According to r²SCAN ΔSCF on r²SCAN+rVV10 geometries, an S atom (bonded to H and C, and to Si of the surface) of intact adsorbed BuSH on adsorbate-free Si(100) with buckled Si-Si dimers in a p(2×2) arrangement (adsorbate coverage of 0.85 per nm²) (remark: not checked against measurements) has a core-level S 2p3/2 binding-energy shift (relative to S bonded to H and C in gaseous BuSH) of 0.34 eV, an initial-state part of the S 2p3/2 shift (relative to S bonded to H and C in gaseous BuSH) of 2.96 eV and a final-state (screening) part of the S 2p3/2 shift (relative to S bonded to H and C in gaseous BuSH) of -2.62 eV.

At the PBEsol ΔSCF on r²SCAN+rVV10 geometries level, an S atom (bonded to O and Cl, and to Al of the surface) of intact adsorbed SOCl2 on bare, unpassivated (110) RuAl (adsorbate coverage of 1.00 per nm²) (remark: not checked against measurements; partly dissociated, with a bond stretched by over 18%; at best metastable, as a reacted form is lower) shows a S 2p3/2 binding energy shift vs. gaseous SOCl₂ (reference S bonded to O and 2 Cl) after adding the work function of the surface without the adsorbate of -6.36 eV.

At the RPBE ΔSCF on r²SCAN+rVV10 geometries level, an S atom (bonded to 3 Ru of the surface) of adsorbed atomic S on clean Ru(0001) (adsorbate coverage of 0.99 per nm²) (remark: not checked against measurements) shows a ΔBE(S 2p3/2) vs. S bonded to 2 H in gas-phase H₂S, after adding the work function Φ of the adsorbate-free surface of -3.73 eV.

At the r²SCAN ΔSCF on r²SCAN+rVV10 geometries level, an S atom (in C7H12HfNS; bonded to H and Hf; accepting an H bond from O, donating an H bond to O) of the adsorbed product of the step O-Hf(C5H5)(NMe2)2* + H2S → O-Hf(C5H5)(NMe2)(SH)* + HNMe2 (earlier: HfCp(NMe2)3 binds at O-H and loses NMe2 as HNMe2) on α-cristobalite SiO2(101) with 4.9 single silanols per nm² (coverage 0.61 per nm²) (remark: not checked against measurements; the product may have lower forms) shows a S 2p3/2 core-level shift with respect to S bound to 2 H atoms in gaseous H₂S of -2.34 eV, an initial-state S 2p3/2 chemical shift referenced to S bonded to 2 H atoms in the free H₂S molecule of -0.34 eV and a final-state relaxation contribution to the S 2p3/2 chemical shift from sulfur bonded to 2 hydrogen atoms in the free H₂S molecule of -2.00 eV.

According to PBEsol ΔSCF on r²SCAN+rVV10 geometries, an S atom (bonded to 4 Mo of the surface) of reacted SF6 (split into S (on Mo) and 6 × F (on Mo)) on clean Mo(110) (adsorbate coverage of 0.89 per nm²) (remark: not checked against measurements; other products may be lower) has a ΔBE(S 2p3/2) vs. S bonded to 6 F in gas-phase SF₆, after adding the work function Φ of the adsorbate-free surface of -13.09 eV.